Calculated properties

We ran HSE06 on Sr3Ca15BiTe17 in Cm, No. 8 (remark: doubtful: a missing or small moment may come from starting with too little spin, or none) and found that its calculated largest energy gap near the Fermi level is 1.875 eV and its calculated E_LUMO − E_HOMO is 0.000 eV.
We ran HSE06 on a neutral Cr vacancy defect in WCr2PtN in P4/mmm, No. 123 (40-atom supercell) (remark: doubtful) and found that its total spin magnetic moment of the cell is 0.137 Bohr magnetons.
When Sc2C3N6 in C2/m, No. 12 is calculated with PBEsol, the ε(0) is 15.0.
When ScAg2Al3 in P6/mmm is calculated with OFR2, the density of electronic states g(E) within roughly 0.4 eV on either side of the Fermi level is 0.320 states/eV per atom.
We ran r2SCAN on a substitutional In impurity at the Zn site (next to 1 Se and 3 Te) in HgZn3SeTe3 in Amm2, No. 38 (1 of 12 replaced) and found that its calculated largest energy gap near the Fermi level is 0.318 eV and its calculated E_LUMO − E_HOMO is 0.000 eV.
When Sr3Co2O4Cl2(1 0 1) surface in I4/mmm, No. 139 (thickness t = 11.4 Å) is calculated with PBEsol, the spin polarization ratio near the Fermi energy is -83.63 % and the maximum atom-resolved spin moment is 2.095 Bohr magnetons.
We ran r2SCAN on ScCo4Sb2(1 0 0) surface in P4_2/mnm, No. 136 (thickness t = 10.9 Å) and found that its γ_surf is 1.10 J m-2.
We ran r²SCAN+rVV10 on NiV2F12 in P-1, No. 2 and found that its average volume per atom is 11.8 Å3/atom.